DFT results

Within DFT-r2SCAN, Ag$_{6}$Ga$_{2}$Al$_{3}$ [R$\bar{3}$m] is found to have a mean Bader effective charge Q$_{B}$ of Ag of -0.42 e, a mean Bader effective charge Q$_{B}$ of Ga of 0.12 e and a mean Bader effective charge Q$_{B}$ of Al of 0.75 e.